{"compound": "pyrite PtP2", "system": "+3% (001) biaxial strain, out-of-plane dimension fixed", "method": "DFT-PBEsol", "remark": "doubtful", "directionally averaged hole effective mass (harmonic mean) [m_e]": 0.225}
{"compound": "ordered Ga0.75Al0.25N", "space_group": "Cm", "system": "+3% (100) biaxial strain, out-of-plane dimension fixed", "method": "DFT-PBE", "directionally averaged hole effective mass (harmonic mean) [m_e]": 0.418, "strain energy [meV per atom]": 26.58, "average of the two in-plane principal stresses (tension taken as positive) [GPa]": 11.71}
{"compound": "Ga2AlB3N6", "space_group": "Amm2", "method": "optB88-vdW", "remark": "doubtful", "directionally averaged hole effective mass (harmonic mean) [m_e]": 0.845}
{"compound": "GeZr2O6", "space_group": "C222", "method": "optB88-vdW", "remark": "doubtful", "directionally averaged hole effective mass (harmonic mean) [m_e]": 3.284}
{"compound": "RbMg4ScAs4", "space_group": "P2/m", "system": "(001)-plane biaxial strain: +3%", "method": "DFT-PBEsol", "directionally averaged hole effective mass (harmonic mean) [m_e]": 0.231, "strain energy [meV per atom]": 12.06, "average of the two in-plane principal stresses (tension taken as positive) [GPa]": 2.669}
{"compound": "BiSi2NbO8", "space_group": "I-4m2", "system": "ε_[001] = +2.25%, uniaxial", "method": "DFT-PBEsol", "directionally averaged hole effective mass (harmonic mean) [m_e]": 0.517, "strain energy [meV per atom]": 6.339, "uniaxial normal stress (compression negative) [GPa]": 7.587}
{"compound": "NaBiO2", "space_group": "R-3m", "method": "DFT (LDA)", "directionally averaged hole effective mass (harmonic mean) [m_e]": 2.494}
{"compound": "ordered ZnIn0.5Al1.5O4", "space_group": "R-3m", "system": "8 GPa", "method": "DFT-PBEsol", "directionally averaged hole effective mass (harmonic mean) [m_e]": 1.746}
{"compound": "ordered W0.5Mo0.5Se2", "system": "sheet", "method": "rSCAN", "directionally averaged hole effective mass (harmonic mean) [m_e]": 0.513}
{"compound": "wurtzite CdTe", "method": "r2SCAN+rVV10", "directionally averaged hole effective mass (harmonic mean) [m_e]": 0.229, "experiment": "CdTe (zincblende, F-43m): hole mass 0.66 m_e (77 K)"}
{"compound": "ordered Sn0.2Si0.8C", "space_group": "Imm2", "method": "MS2", "directionally averaged hole effective mass (harmonic mean) [m_e]": 0.592}
{"compound": "B2SbAs", "space_group": "P-4m2", "method": "DFT-PBE", "directionally averaged hole effective mass (harmonic mean) [m_e]": 0.217}
{"compound": "Sr2HfSnO6", "space_group": "P4/m", "method": "DFT (LDA)", "directionally averaged hole effective mass (harmonic mean) [m_e]": 1.103}
{"compound": "Janus SnSSe", "system": "ε_[11-20] = +2.4%, uniaxial", "method": "PBE+D3", "directionally averaged hole effective mass (harmonic mean) [m_e]": 0.861, "strain energy [meV per atom]": 3.977, "uniaxial normal stress (compression negative) [GPa]": 2.100}
{"compound": "GaAl2N3", "space_group": "P3m1", "system": "ε_[0001] = +1%, uniaxial", "method": "PBE+D3", "remark": "doubtful", "directionally averaged hole effective mass (harmonic mean) [m_e]": 0.567}
{"compound": "SnCdO2", "space_group": "P4mm", "system": "4.5 GPa", "method": "PBE+D3(BJ)", "remark": "doubtful: the gap is so narrow that the bands may be inverted", "directionally averaged hole effective mass (harmonic mean) [m_e]": 0.463}
{"compound": "CdSbScS4", "space_group": "I-4", "method": "DFT-PBEsol", "directionally averaged hole effective mass (harmonic mean) [m_e]": 0.925}
{"compound": "scheelite SrWO4", "space_group": "I41/a", "method": "mBJ", "remark": "doubtful", "directionally averaged hole effective mass (harmonic mean) [m_e]": 3.040}
{"compound": "YInN2", "space_group": "C2/m", "method": "DFT (LDA)", "remark": "doubtful", "directionally averaged hole effective mass (harmonic mean) [m_e]": 0.494}
{"compound": "Al2Ge4O11", "space_group": "P-1", "system": "+1% strain along [010], no Poisson relaxation", "method": "rev-vdW-DF2", "directionally averaged hole effective mass (harmonic mean) [m_e]": 3.260, "strain energy [meV per atom]": 0.398, "uniaxial normal stress (compression negative) [GPa]": 1.290}
{"compound": "ScBN2", "space_group": "P3m1", "method": "DFT-r2SCAN", "directionally averaged hole effective mass (harmonic mean) [m_e]": 1.126}
{"compound": "GaSc5N6", "space_group": "P-6m2", "method": "DFT-r2SCAN", "directionally averaged hole effective mass (harmonic mean) [m_e]": 0.332}
{"compound": "Mo2S3Se", "space_group": "P3m1", "method": "GFN1-xTB (tight binding)", "remark": "doubtful: it relaxed to a cell whose proportions differ from the given one's by over 8%", "directionally averaged hole effective mass (harmonic mean) [m_e]": 1.215}
{"compound": "high tridymite (SiO2)", "system": "+1.6% (10-10) biaxial strain, out-of-plane dimension fixed", "method": "DFT-r2SCAN", "remark": "doubtful", "directionally averaged hole effective mass (harmonic mean) [m_e]": 1.484, "strain energy [meV per atom]": 8.792}